Computed values

PdCo₃Si₄ (R3), +1% uniaxial strain along [0001]; SevenNet-l3i5 (machine-learned potential); mean atomic volume: 11.8 Å^3/atom
Co₃Rh (Cmmm); PBE; longest Co–X distance (X = first-shell neighbor): 2.585 angstrom
ScZrRu3Ni3 (P-4m2); PET-MAD-S 1.6 (machine-learned potential); mean atomic volume: 13.9 Å^3/atom
NbFeLiO₄ (Imma), +1.2% uniaxial strain along [100]; LDA; mean atomic volume: 10.7 Å^3/atom